First-principles data

| crystal | space group | case | theory | remark | result |
|---|---|---|---|---|---|
| H-covered Si(001)-2×1 | - | reaction GeH4(g) + H* → GeH3* + H2(g) (exchange with a surface group; the molecule's Ge atom gives one of its own H atoms to the leaving group, and takes the surface's) at a surface Ge atom next to Ge, 2.36 nm² cell | ωB97M-V//r2SCAN+rVV10 with a CCSD(T) cluster correction | not checked against measurements; a lower path may exist | activation barrier (from the adsorbed state) 2.23 eV; transition-state energy (relative to the separated reactants) 1.98 eV; reverse barrier (from the adsorbed products) 2.45 eV; overall barrier (largest rise from any state to a later one, desorption included) 2.23 eV |
| the gas-phase dissociative electron attachment e⁻ + Hf(NH2)2(NMe2) → Hf(NH2)(NMe2) + NH2⁻ | - | - | r2SCAN-D4//ωB97X-D3(BJ) | not checked against measurements | thermochemical threshold energy at 0 K 4.08 eV |
| dissociative ionization of gas-phase HfClBr$_3$ by electron impact to give HfBr$_3$⁺ + Cl + 2e⁻ | - | - | B2GP-PLYP-D3(BJ)//ωB97X-D3(BJ) | not checked against measurements | thermochemical threshold energy at 0 K 12.77 eV |
| gas-phase dissociation Mo(PhEt)⁺ → Mo⁺ + PhEt | - | PhEt: ethylbenzene | ωB97M-V//ωB97X-D3(BJ) | not checked against measurements | dissociation energy at 0 K 2.38 eV |
| gaseous Mo(C2Me2)(CO)4⁻ | - | doublet, anion of: (2-butyne)tetracarbonylmolybdenum | ωB97X-D3(BJ) | - | shortest Mo-C distance (center to ligand) 1.997 Å; longest Mo-C distance (center to ligand) 2.123 Å; smallest C-Mo-C angle 83 degrees; largest C-Mo-C angle 149 degrees; smallest C-Mo-C2Me2 angle 105 degrees; largest C-Mo-C2Me2 angle 117 degrees |
| LiMg$_2$Tl | Fm$\bar{3}$m | after r2SCAN structural relaxation | LAK + Boltzmann transport with a constant mean free path | the same calculation in r2SCAN missed its lab check; the lattice has imaginary phonons at 295 K in one or more functionals | ordinary weak-field Hall coefficient at 295 K (negative if electron-like) 0.505 ×10⁻¹⁰ m³/C |
| W-substitutional Co in freestanding ML 2H-WS$_2$ | - | - | dielectric-dependent range-separated hybrid r2SCAN | such values missed their lab check | transition level above valence band (-1/-2) 2.75 eV; transition level below conduction band (-1/-2) 0.18 eV; transition level relative to the vacuum level (-1/-2) -3.69 eV |
| one added water molecule (whole or as two hydroxyls) in amorphous In-Zn oxide (In:Zn = 1:1) | - | at a site beside a void where it rests at charge 0 as two hydroxyls, with O bonded to In at 2.12 Å, Zn at 2.16 Å, Zn at 2.29 Å, and O bonded to Zn at 2.04 Å, In at 2.29 Å, In at 2.33 Å, Fermi level at the conduction band minimum, against water vapour | HSE06 (relaxed in HSE06) | a learned potential made the glass; not checked against measurements, and a related check on crystals missed; without dispersion; one site in one model; includes a lasting rearrangement of the glass | formation energy (charge 0) -0.57 eV |
| P42/nmc-phase Hf$_{0.5}$Zr$_{0.5}$O$_2$ with 6.25% Al and 6.25% Y cation substitution, compensated by vacancies on 3.12% of the O sites | - | zero stress, one Hf$_{14}$Zr$_{14}$Al$_2$Y$_2$O$_{62}$ special quasirandom structure (SQS) | HSE06 on r2SCAN+rVV10 geometries | not checked against measurements; the tetragonal cell is distorted, and is tetragonal only on average | highest filled level relative to the polar Pca21 phase's (aligned at the anions) 0.03 eV; lowest empty level relative to the polar Pca21 phase's (aligned at the anions) 0.54 eV |
| α-cristobalite SiO$_2$(101) surface with 4.9 single silanol groups per nm² | - | O atom (in C10H12HfLaO3; bonded to H and Hf; accepting an H bond from O) of the adsorbed product of the step Hf-O-H* + LaCp3 → Hf-O-La(C5H5)2* + CpH (earlier: HfCl4 binds at O-H and loses Cl as HCl, then H2O replaces the grafted group's Cl with OH, releasing HCl (three times)), θ = 0.61 nm⁻² | r2SCAN+rVV10 | the product may have lower forms | bond length O-H 0.96 Å; bond length O-Hf 1.99 Å; hydrogen-bond length from H to its acceptor (accepted from O) 1.86 Å; height above the adsorbate-free surface's top heavy atom 1.5 Å |
| glassy Ga$_2$O$_3$ | - | O atom (bonded to 3 Ga; 3.26 Å from the defect) at an O vacancy holding one H (charge +1; as H on metal; the missing O was bonded to 3 Ga; nearest metals Ga at 1.9 Å, Ga at 2.2 Å, Ga at 2.3 Å, Ga at 3.3 Å and Ga at 3.7 Å) | HSE06 on r2SCAN geometries | such values missed their lab check; a learned potential made the glass | quadrupole coupling C_Q of ¹⁷O 4.91 MHz |
| low-density amorphous InGaZnO$_4$ (5.24 g/cm³) | - | Ga atom (neighbours O at 1.88, 1.90 and 1.92 Å; H at 1.58 Å; nearest metal In at 3.05 Å; 1.58 Å from the defect) at an O vacancy holding one H (charge +1; as H on metal; the missing O was bonded to 2 Ga and 1 Zn; nearest metals Ga at 1.8 Å, Ga at 2.1 Å, Zn at 2.7 Å, In at 3.6 Å and In at 3.9 Å) | r2SCAN | such values missed their lab check; a learned potential made the glass | quadrupole coupling C_Q of ⁷¹Ga -23.6 MHz; field-gradient asymmetry η 0.82 |
| otherwise H-covered Si(110) | - | band of the bend of SiH bonded to three Si (the higher in wavenumber of 2 such; one mode per cell) at the reacting site before the step SiH3CH3(g) → SiH2CH3* + H* (at two bonded surface atoms (bare Si and bare Si)), 1.3 nm² cell | PBEsol | - | harmonic wavenumber 610 cm-1 |
| amorphous Al$_2$O$_3$ with 7.2×10¹⁴ OH/cm² | - | reaction O-H* + Hf(NMe2)4 → O-Hf(NMe2)3* + HNMe2 (Hf(NMe2)4 = tetrakis(dimethylamido)hafnium) at a full inhibitor layer of acetic acid (bound by AcOH + OH* → C2H3O2* + H2O; 5.4 per nm²), 1.11 nm² surface unit cell, gas-phase pressure of 10 Pa | transition-state theory on ωB97M-V//r2SCAN+rVV10 | not checked against measurements; a surface atom is drawn up, over an unknown barrier; one patch of a glass that a learned potential made; the reference layer relaxed to a lower form; the slab has a lower form; with estimated vibrations | log10 of the net rate per site in s⁻¹, ignoring competing reactions (150 °C) -18.9; log10 of the net rate per site in s⁻¹, ignoring competing reactions (250 °C) -16.3; log10 of the net rate per site in s⁻¹, ignoring competing reactions (350 °C) -14.5 |
| clean Pt(111) | - | bis(dimethylamino)dimethylsilane adsorbed, supercell area of 1.07 nm² | transition-state theory on r2SCAN+rVV10 | its electronic state is in doubt | Arrhenius activation energy of molecular desorption (250 °C) 1.99 eV; log10 of the prefactor of molecular desorption in s⁻¹ (250 °C) 20.8; log10 of the rate constant of molecular desorption in s⁻¹ (150 °C) -2.9; log10 of the rate constant of molecular desorption in s⁻¹ (250 °C) 1.6; log10 of the rate constant of molecular desorption in s⁻¹ (350 °C) 4.7; log10 of the rate constant of molecular desorption in s⁻¹ (450 °C) 6.9 |
| isolated neutral Ni–Br diatomic system | - | lowest-energy electronic solution found, vs. two non-interacting atoms | scalar-relativistic LDA | not checked against measurements | interaction energy (1.2 Å apart) 34.10 eV; interaction energy (1.3 Å apart) 19.41 eV; interaction energy (1.4 Å apart) 10.10 eV; interaction energy (1.5 Å apart) 4.179 eV; interaction energy (1.6 Å apart) 0.454 eV; interaction energy (1.8 Å apart) -3.183 eV |
| clean Ru(10$\bar{1}$0) | - | reaction aniline → C6H6N* + H* (by C-H scission), 0.92 nm² surface unit cell, gas-phase pressure of 10 Pa | transition-state theory on optB88-vdW//r2SCAN+rVV10 | r2SCAN+rVV10 missed its lab check on sticking probabilities; its electronic state is in doubt; r2SCAN+rVV10's magnetism here may be an artefact | Arrhenius activation energy of the reaction from the adsorbed state (250 °C) 0.26 eV; log10 of the rate constant of the reaction from the adsorbed state in s⁻¹ (250 °C) 10.6; log10 of the reverse rate constant in s⁻¹ (250 °C) 6.4; log10 of the reaction probability per collision (250 °C) 0.0 |
| sinoite (Si$_2$N$_2$O) | - | complex of fluorine incorporated on the oxygen sublattice and a silicon vacancy (F$_{\mathrm{O}}$–V$_{\mathrm{Si}}$), charge -2, spin 1/2, about C1 symmetry, nucleus: O with 2 Si at 1.61 to 1.63 Å, 2.78 Å from the atom with the most spin | r2SCAN on HSE06 geometries | - | quadrupole coupling eQVzz/h of ¹⁷O -5.16 MHz; net spin on the atom (in its Voronoi cell) -0.001 electrons |
| wurtzite Al$_{0.75}$Sc$_{0.25}$N co-doped with Zn (8.33% of cation sites) and Hf (8.33% of cation sites) | - | zero stress, one Al$_{28}$Sc$_{12}$Hf$_4$Zn$_4$N$_{48}$ special quasirandom structure (SQS) | r2SCAN | the same calculation in r2SCAN+rVV10 missed its lab check | electromechanical coupling kt² 19.0 % |
| LuZn$_{12}$ | I4/mmm | after r2SCAN structural relaxation | HSE06 + Boltzmann transport with a constant mean free path | not checked against measurements | transverse orbital magnetoresistance Δρ/ρ (averaged over three axes, with field times mean free path at 100 T nm) 3.1 %; transverse orbital magnetoresistance Δρ/ρ (averaged over three axes, with field times mean free path at 1000 T nm) 75 %; longitudinal orbital magnetoresistance Δρ/ρ (averaged over three axes, with field times mean free path at 100 T nm) 1.9 %; longitudinal orbital magnetoresistance Δρ/ρ (averaged over three axes, with field times mean free path at 1000 T nm) 32 % |
| the gas-phase reaction RuF3 + H2 → RuHF2 + HF | - | - | ωB97M(2)//PBE0-D3(BJ) | not checked against measurements | reaction enthalpy at 298 K -46.4 kJ/mol |
| Hf-site Gd at the (011) head-to-tail 90° domain boundary in ferroelectric Pca21 HfO$_2$ | - | domains related by the b/c axis swap (a,c,b), defect charge -1, position (0, 0, 0) in the non-polar parent unit cell, 74 Å² of wall per defect, wall motion without O leaving its cation tetrahedron | LDA on r2SCAN+rVV10 geometries | not checked against measurements; the periodic cell distorts the wall's potential step; the wall slides freely from some places; uncorrected for its images' field, which can attract the wall | highest overall climb for the wall to pass the defect (easier direction) 0.291 eV; highest overall climb for the wall to pass the defect (harder direction) 0.339 eV |
| the gas-phase dissociation SiCl3(NHMe)⁻ → SiCl3 + NHMe⁻ | - | - | ωB97M-V//ωB97X-D3(BJ) | not checked against measurements | dissociation energy at 0 K 4.37 eV |
| Al$_7$BN$_8$ | Cm | silicon incorporated on the aluminum sublattice (Si$_{\mathrm{Al}}$), ordered alloy, Wyckoff position 4b, coordinated by 4 N at an average distance of 1.88 Å | HSE06 | this charge state isn't settled | distance from the Si atom to its nearest neighbour, N (charge +1) 1.70 Å; displacement of the Si atom from the lattice site (charge +1) 0.12 Å; distance from the Si atom to its nearest neighbour, N (charge -1) 1.74 Å; displacement of the Si atom from the lattice site (charge -1) 0.04 Å |